Calculated properties

trigonal GeSiSn (space group P-3m1); GGA-PBEsol; volume per atom 25 Å^3/atom
tetragonal O5SSc2Sr3 (space group P4/mmm), +1.5% biaxial strain in the (001) plane; PET-MAD-S 1.6 (machine-learned potential); volume per atom 16 Å^3/atom
TaSi (space group I41md); TM; volume per atom 17 Å^3/atom
orthorhombic Nb3Pt2Ti3 (space group Pmm2); MACE-MPA-0 (machine-learned potential); volume per atom 17 Å^3/atom
tetragonal Cl3CsLi2 (space group P-4m2); LAK; volume per atom 25 Å^3/atom
orthorhombic Br2Cl2Cs2Pt (space group Pmm2), -3% biaxial strain in the (001) plane; GGA-PBEsol; volume per atom 37 Å^3/atom
monoclinic HgS2SeZn2 (space group Cm); vdW-DF3-opt1; volume per atom 22 Å^3/atom
GaAl3N4 (space group C2/m), -2% biaxial strain in the (001) plane; PET-OMat-S (machine-learned potential); volume per atom 9 Å^3/atom
orthorhombic CrNb5 (space group Cmmm); r²SCAN; volume per atom 17 Å^3/atom
monoclinic O3S3ScSr2W (space group Cm); PET-OMAD-S (machine-learned potential); volume per atom 17 Å^3/atom
tetragonal Br4HgLi2 (space group P-42m); r2SCAN+D3(BJ)-ATM; volume per atom 28 Å^3/atom
orthorhombic GeNi2Sc2 (space group Immm); LDA; volume per atom 15 Å^3/atom
monoclinic BaBr2H6Sr3 (space group Cm); GGA-PBEsol; volume per atom 18 Å^3/atom
monoclinic InSiTe3 (space group C2/m); r2SCAN+rVV10; volume per atom 32 Å^3/atom
In3NAs2 (space group I-4m2); MS0; volume per atom 24 Å^3/atom
hexagonal AlAuCa (space group P-62m); OFR2; volume per atom 21 Å^3/atom